DFT results

With DFT-r2SCAN, we obtain for Na₂Ca₃BiO₆ [C2/m] an average Bader charge of Na of 0.86 e, an average Bader charge of Ca of 1.54 e, an average Bader charge of Bi of 2.01 e and an average Bader charge of O of -1.39 e. With DFT-r2SCAN, we obtain for AgCu2SiS4 [I-42m] an average interband contribution to Im(ε) in the 800–2500 nm range of 5.9. With DFT-r2SCAN, we obtain for EuYCuSeS₂ [Cmcm] an average Bader charge of Eu of 1.51 e, an average Bader charge of Y of 1.97 e, an average Bader charge of Cu of 0.33 e, an average Bader charge of Se of -1.20 e and an average Bader charge of S of -1.30 e. With r2SCAN+U, we obtain for Ni₂CrV₃(PO₄)₆ [P1] a VB effective density of states at 300 K of 5.5e+20 cm^-3, a spacing between the uppermost valence band and the next one of like spin of 0.17 eV and an energy separation between the spin-up and spin-down valence-band maxima of 1.76 eV. With r2SCAN+U, we obtain for BaVF₆ [P1̄] an electron m* at 15° relative to [101̄] of 7.2 m_0, an electron m* at 13° relative to [111] of 9.2 m_0 and an electron m* at 19° relative to [11̄0] of 14 m_0. With r2SCAN+rVV10, we obtain for C₂₄H₂₂N₄O₆ [P1̄] a m_e* (DOS) of 4.7 m_0, an effective density of states in the conduction band at 300 K of 2.5e+20 cm^-3, a spacing of the two lowest CBs of 1.06 eV, an effective mass of holes of 22 m_0, a hole DOS mass m_dh of 11 m_0 and a VB effective density of states at 300 K of 9.5e+20 cm^-3. Calculations on the 121Sb Mössbauer spectrum of SrCaAuSb [F-43m] with r2SCAN+rVV10 yield a δ(Sb) relative to InSb of 0.80 mm/s and a Sb Mössbauer quadrupole coupling constant e²qQ of 0.00 mm/s. With DFT-r2SCAN, we obtain for Ba₂AlSn₂F₁₁ [P3₂] a mean atomic volume of 16.1 Å^3/atom. With r2SCAN+rVV10, we obtain for CaYAgTe2Se [Cmcm] a m_e* (DOS) of 0.73 m_0, an effective density of states in the conduction band at 300 K of 1.6e+19 cm^-3, a spacing of the two lowest CBs of 0.17 eV, an effective mass of holes of 0.59 m_0, a hole DOS mass m_dh of 0.58 m_0 and a VB effective density of states at 300 K of 1.1e+19 cm^-3. Calculations on Mo3Rh2N [P4132] with DFT-r2SCAN yield a computed bandgap energy of 0.00 eV. With DFT-r2SCAN, we obtain for Fe3IrP2 [Pmc21] a computed band gap in the presence of spin-orbit coupling of 0.00 eV. Calculations on V₂CrAl [P4/mmm] with DFT-r2SCAN yield a d ln μ/d ln V of the magnetic moment μ of 3.10 and a bulk modulus of elasticity of 119 GPa. With DFT-r2SCAN, we obtain for CoRh₂Ir₂ [Immm] an E_f of 0.01 eV per atom. Calculations on Sc₃Ti₂NbN₆ [C2/m] with DFT-r2SCAN yield an EFG V_zz (Ti) of -1.06 ×10²¹ V/m², an EFG asymmetry parameter η at the Ti site of 0.11, a modulus of the titanium nuclear quadrupole coupling e²Qq/h of 6.32 MHz, a maximum titanium nuclear quadrupole resonance (NQR) frequency of 1.35 MHz, an EFG V_zz (Nb) of -1.08 ×10²¹ V/m² and an EFG asymmetry parameter η at the Nb site of 0.18. Calculations on Mg₂Al₃Ge [R3̄m] with DFT-r2SCAN yield a g(E_F) of 0.41 per eV per atom. With DFT-r2SCAN, we obtain for Cs₂Zn₃RhF₁₂ [R3̄m] an EFG V_zz (Cs) of 0.68 ×10²¹ V/m², an EFG asymmetry parameter η at the Cs site of 0.15, a modulus of the cesium nuclear quadrupole coupling e²Qq/h of 0.056 MHz, a maximum cesium nuclear quadrupole resonance (NQR) frequency of 0.012 MHz, an EFG V_zz (Zn) of 7.71 ×10²¹ V/m² and an EFG asymmetry parameter η at the Zn site of 0.11. Calculations on CuNb₄Se₈ [C2/m] with r2SCAN+rVV10 yield a R(450 nm) of 41 %, a R(550 nm) of 38 %, a R(633 nm) of 36 % and a R(650 nm) of 35 %. With r2SCAN+rVV10, we obtain for Cs₂AuPS₄ [Pbcm] a convex hull distance ΔE_hull of 0.0 meV per atom, a cohesive energy E_c of 3.59 eV per atom, a theoretical density of 4.27 g/cc and a spin-orbit-corrected formation energy per atom of -0.934 eV per atom. With DFT-r2SCAN, we obtain for LaYCo₂ [Amm2] a distance between nearest cobalt atoms of 2.25 Å, a shortest Y–Co bond length of 2.84 Å and a shortest La–Co bond length of 3.07 Å. With r2SCAN+rVV10, we obtain for Bi₁₁Sb [Cm] a density of states at the Fermi level with spin-orbit coupling of 0.04 per eV per atom. With r2SCAN+rVV10 shifted to the HSE06 gap, we obtain for Fr₂InBr₅ [I4mm] a refractive index n (λ → ∞) of 1.77, an electronic contribution to the dielectric constant of 3.13, a n at 589 nm of 1.81, an optical birefringence (λ → ∞) of 0.044, a birefringence at a wavelength of 589 nm of 0.052 and an Abbe number of 26. With DFT-HSE06, we obtain for CrV2Se4S2 [P3m1] a computed bandgap energy of 0.00 eV. Calculations on Ag₂Au₅Zn [I4/mmm] with DFT-r2SCAN yield a free-carrier plasma frequency of 7.69 eV, an rms Fermi velocity ⟨v_F²⟩^(1/2) of 11.6 ×10⁵ m/s, a product of resistivity and mean free path of 10.1 ×10⁻¹⁶ Ω m², a minimum unscreened plasma frequency of 7.68 eV, a highest plasma frequency ω_p in any direction of 7.69 eV and a best-axis ρλ of 9.95 ×10⁻¹⁶ Ω m². With DFT-r2SCAN, we obtain for the 119Sn Mössbauer spectrum of Ag₈InSn₂ [C2/m] a Sn Mössbauer isomer shift with respect to CaSnO₃ or SnO₂ of 2.16 mm/s, a QS(Sn) of -1.60 mm/s, an EFG V_zz (Sn) of 19.3 ×10²¹ V/m² and an EFG asymmetry parameter η at the Sn site of 0.16. Calculations on RbCaBi [P4/nmm] with DFT-r2SCAN yield a r2SCAN E_g w/o SOC of 1.47 eV. With DFT-r2SCAN, we obtain for VCr5 [Cmmm] an E_f of 0.01 eV per atom. Calculations on Eu₂Be₂GeO₇ [P4̄2₁m] with DFT-r2SCAN yield a 5d orbital population per Eu atom (occupied states) of 1.1, an occupied Eu 5d band center relative to the valence band maximum of -2.52 eV, a 4f orbital population per Eu atom (occupied states) of 6.2, an occupied Eu 4f band center relative to the valence band maximum of -0.76 eV, a 4s orbital population per Ge atom (occupied states) of 0.5 and an occupied Ge 4s band center relative to the valence band maximum of -7.36 eV. Calculations on Ho₂UO₆ [Immm] with DFT-r2SCAN yield an average Bader volume of Ho of 12.3 Å3, an average Bader volume of U of 13.6 Å3 and an average Bader volume of O of 12.1 Å3. With DFT-r2SCAN, we obtain for La₂PdCu₃As₄ [P4̄m2] an ε″ (interband, 3 eV) of 13 and an ε″ (interband, 5 eV) of 8.0. Calculations on Pt9Sn2Ge [P4/mmm] with DFT-r2SCAN yield a 4s orbital population per Ge atom (occupied states) of 1.6, a Ge 4s-band center vs. E_F (occupied states) of -9.28 eV, a 4p orbital population per Ge atom (occupied states) of 2.5 and a Ge 4p-band center vs. E_F (occupied states) of -5.69 eV. Calculations on ordered Sn₀.₇₅Ge₀.₂₅Te [P4/mmm] with DFT-HSE06 yield a computed band gap in the presence of spin-orbit coupling of 0.00 eV. With r2SCAN+rVV10, we obtain for Pt₃GaO₈ [R3̄m] a d ln μ/d ln V of the magnetic moment μ of 0.04 and a bulk modulus of elasticity of 52.9 GPa.